Simulation summary

1. MoCeLi₂O₄ [I4̄m2, tetragonal]: HSE06 calculated bandgap energy 2.34 eV
2. Ti₄CrN₅ [I4/mmm, tetragonal]: r2SCAN calculated bandgap energy 0.00 eV
3. C14H9LaN2O10 [P-1]: r²SCAN+rVV10 shifted to the HSE06 gap threshold energy for direct absorption of 1 per micrometer 3.54 eV, calculated onset–gap separation (E_onset − E_gap) 0.13 eV, threshold energy for direct absorption of 10 per micrometer 3.55 eV, absorption coefficient at 589 nm from direct transitions 0.00 per μm, limiting efficiency of a 0.5-micrometre-thick solar cell based on the direct absorption spectrum 1.1 %
4. HgAcH₂F₈ [P1̄, triclinic]: r2SCAN electron density-of-states effective mass 16 m_e, effective density of states in the conduction band at 300 K 1.6e+21 per cm³, spacing of the two lowest conduction bands in the spin channel of the CBM 3.57 eV, effective mass of holes 8.4 m_e, density-of-states mass md* for holes 9.2 m_e, effective density of states in the valence band at 300 K 7e+20 per cm³
5. CuPd₂Sb [Fm3̄m, cubic]: r2SCAN (remark: metallic, and in good metals electrons carry most of the heat) ratio of bulk to shear moduli (K/G) 7.01, speed of sound (longitudinal) 4.01 km/s, transverse sound velocity 1.39 km/s, average sound velocity 1.58 km/s, Debye temperature (ΘD) 188 K, minimum lattice thermal conductivity 0.60 W/(m K)
6. LaRu2Al2B [P4/mmm]: r2SCAN single-crystal elastic constant C11 338 GPa, single-crystal elastic constant C12 89.8 GPa, single-crystal elastic constant C13 51.4 GPa, single-crystal elastic constant C33 223 GPa, single-crystal elastic constant C44 79.2 GPa, single-crystal elastic constant C66 112 GPa
7. Ba2MnO4 [I4/mmm]: r²SCAN+U hydrostatic pressure coefficient of the energy gap 20.8 meV/GPa, calculated ∂Eg/∂(ln V) -2.24 eV, logarithmic derivative of the magnetic moment with respect to volume 0.40, modulus of hydrostatic compression 108 GPa
8. osmium digermanide [C2/m, monoclinic]: r2SCAN reflectivity (450 nm) 49 %, reflectivity (550 nm) 47 %, reflectivity (633 nm) 44 %, reflectivity (650 nm) 44 %
9. CoZnP₂O₇ [P2₁/c, monoclinic]: r²SCAN+U per-atom electron population of the occupied Zn(3d) states 10, centre of gravity of the occupied Zn 3d states with respect to the top of the valence band -4.46 eV, per-atom electron population of the occupied Co(3d) states 7.2, centre of gravity of the occupied Co 3d states with respect to the top of the valence band -2.31 eV, per-atom electron population of the occupied P(3p) states 1.1, centre of gravity of the occupied P 3p states with respect to the top of the valence band -6.12 eV
10. C₆H₇N₃O [C2/c, monoclinic]: r²SCAN + spin-orbit coupling valence-band spin-splitting energy 0.00 meV, linear spin-splitting coefficient for holes 0.00 eV Å, SOC-induced conduction-band spin splitting 0.00 meV, coefficient α of the linear-in-k spin splitting in the conduction band 0.00 eV Å
11. PuNiCdO₆ [C2/c, monoclinic]: r²SCAN+U per-atom electron population of the occupied Cd(4d) states 9.9, centre of gravity of the occupied Cd 4d states with respect to the top of the valence band -6.44 eV, per-atom electron population of the occupied Ni(3d) states 8.0, centre of gravity of the occupied Ni 3d states with respect to the top of the valence band -3.42 eV, per-atom electron population of the occupied Pu(6d) states 1.6, centre of gravity of the occupied Pu 6d states with respect to the top of the valence band -3.96 eV
12. TlFr₃F₆ [P2₁/c, monoclinic]: r2SCAN ΔEf -2.60 eV atom⁻¹